DFT results

Q: What does DFT (r2SCAN) give for Co6 Mn5 Mo1 (Immm)?
A: The volume is 12.0 Å³ per atom.